Simulation summary

formula; system; method; remark; result
Ga/V co-substituted ZrO2 (monoclinic, P21/c) with cation fractions of 6.25% and 6.25%, respectively; stress-free, Zr28Ga2V2O64 SQS supercell, one configuration; r2SCAN+rVV10; -; "mean Bader charge of Ga 2.00 e; mean Bader charge of Zr 2.68 e; mean Bader charge of V 2.36 e; mean Bader charge of O -1.31 e"
Ti(NH3)Cl3* dissociation into TiCl3* and NH3* on the N/Ti-terminated TiN(100) surface; -; optB88-vdW//rev-vdW-DF2; this method puts whole depositions too far uphill; reaction energy (each species adsorbed separately) 0.30 eV
amorphous Si3N4 film surface with NH2 and NH site densities of 4.3 and 4.3 nm⁻², respectively; reaction N-H* + SiMe3Cl → N-SiMe3* + HCl (SiMe3Cl = chlorotrimethylsilane), surface cell area 1.16 nm², p = 10 Pa; transition-state theory on rev-vdW-DF2//r2SCAN+rVV10; "not checked against measurements; its edge-sharing tetrahedra may be unusually reactive; one patch of a glass that a learned potential made; the adsorbed by-product has given its proton to another atom; the slab has a lower form"; "Arrhenius activation energy of desorption of the gaseous product (250 °C) 0.57 eV; log10 of the rate constant of desorption of the gaseous product in s⁻¹ (250 °C) 10.5"
rutile TiO2 with 1 Hf for Ti in 8 formula units; stress-free, space group C2/m, the ideal rutile cell's axes a ≤ b, single domain at 0 K and fixed strain; PBEsol; "the same calculation in r2SCAN+rVV10 missed its lab check; undoped rutile TiO2 comes out much too soft"; "mean static permittivity 243; static permittivity along a 206; static permittivity along b 206; static permittivity along c 318"
Si-I; substitutional tantalum dopant, charge +1, atom: Ta with 7 Si at 2.46 to 3.17 Å, part of the defect; r2SCAN ΔSCF; "such values missed their lab check, which had only other elements; one k-point can split like atoms by about 0.3 eV; the frozen core may make Ta's shifts 10 to 20% too large; less sure, as charge may have moved towards the hole"; "core-level Ta 4f binding-energy shift (relative to interstitial Ta at charge -1) 1.99 eV; final-state (screening) part of the Ta 4f shift (relative to interstitial Ta at charge -1) -0.01 eV"
H interstitial in amorphous In-Ga-Zn-O (In:Ga:Zn = 1:3:2); simulation cell of 168 atoms, sample ID 6; HSE06; "a learned potential made the glass; not checked against measurements; the RPA puts such levels lower in energy"; "transition level below conduction band (+1/-1, between each charge's most stable site, counting only the hydride at -1) -0.46 eV; transition level below conduction band (+1/-1, between each charge's most stable site) -0.31 eV"
amorphous In-Ga-Zn oxide (In:Ga:Zn = 1:2:1); "O atom (bonded to 1 In and 2 Ga; 3.85 Å from the defect) at interstitial H (charge +1; as a hydroxyl; nearest metals Ga at 2.3 Å, Zn at 2.4 Å, Ga at 2.5 Å, Zn at 2.7 Å and Ga at 2.9 Å)"; LAK on r2SCAN geometries; "such values missed their lab check; a learned potential made the glass"; quadrupole coupling C_Q of ¹⁷O 4.38 MHz
antipolar o-Hf0.5Zr0.5O2 (Pbca) with 6.25% Al cation substitution compensated by 1.56% vacancies on the O sublattice; coherent with the (001) plane of the polar phase at +2% biaxial strain, in its own most stable orientation, one SQS supercell (Hf15Zr15Al2O63); r2SCAN+rVV10; not checked against measurements; energy relative to the polar Pca21 film -1.7 meV per formula unit
amorphous InGaZnO4 quenched at 270 K/ps; "In atom (bonded to 6 O; 2.59 Å from the defect) at an O vacancy holding two H (charge +2; as one H on metal and a hydroxyl; the missing O was bonded to 2 In and 2 Zn; nearest metals Zn at 1.7 Å, Zn at 1.9 Å, In at 2.9 Å, In at 3.4 Å and Ga at 3.5 Å)"; LAK on r2SCAN geometries; "such values missed their lab check, which had only other elements; a learned potential made the glass; includes a lasting rearrangement of the glass"; quadrupole coupling C_Q of ¹¹⁵In -109 MHz
ZrO2:(La,Nb) in the polar Pca2₁ phase, on 3.12% and 3.12% of cation sites respectively; fully relaxed at zero stress, one Zr30LaNbO64 special quasirandom structure, uniform switching path that exchanges the polar and spacer layers; r2SCAN+rVV10; "the band's highest image may be no saddle; another path to the same state is lower"; "volume per cation site (at the transition state) 36.72 Å³; computed band gap (at the transition state) 4.08 eV"
the gas-phase dissociative electron attachment e⁻ + ZnMe(OSiMe3) → Zn(OSiMe3) + CH3⁻; -; B2GP-PLYP-D3(BJ)//ωB97X-D3(BJ); not checked against measurements; thermochemical threshold energy at 0 K 3.24 eV
chlorinated monoclinic HfO2(-111), with 2.3 terminal Cl and 6.9 bridging Cl per nm²; "surface O atom (bonded to 4 Hf; 3.1 Å below the surface's top heavy atom; one of 3 alike)"; r2SCAN ΔSCF on r2SCAN+rVV10 geometries; its lab check passed, but had no case like this; "core-level O 1s binding energy (from the vacuum level, calibrated to one measured line) 537.03 eV; core-level O 1s binding-energy shift (relative to the substrate's own line) -0.02 eV; initial-state part of the O 1s shift (relative to the substrate's own line) -0.01 eV; final-state (screening) part of the O 1s shift (relative to the substrate's own line) -0.01 eV"